| compound | space group | functional | result |
|---|---|---|---|
| Ga$_3$In$_2$O$_7$ | R-3m, no. 166 | r2SCAN | ρ 6.19 g/cc; decomposition energy (negative if stable) 107 meV per atom; cohesive energy 4.61 eV atom⁻¹; DOS(E$_F$) 0.07 per eV per atom |
| Zn$_2$Cu$_2$Ca$_3$Sb$_4$ | P-3m1, no. 164 | r2SCAN | ρ 5.37 g/cc; decomposition energy (negative if stable) -2 meV per atom; cohesive energy 3.16 eV atom⁻¹ |
| WVKO$_6$ | P2$_1$2$_1$2$_1$, no. 19 | r2SCAN | ρ 4.61 g/cc; decomposition energy (negative if stable) 17 meV per atom; cohesive energy 5.81 eV atom⁻¹ |
| TlBiO2 | C2/c | r2SCAN | ρ 8.43 g/cc; decomposition energy (negative if stable) 20 meV per atom; cohesive energy 3.56 eV atom⁻¹ |